Compound	Space group	Theory	Cell volume per atom [A^3/atom]
Mg2HfTiO6	P4/mmm	DFT-PBEsol	12.1
rhombohedral Ga3InO6	R3	DFT-PBE	10.8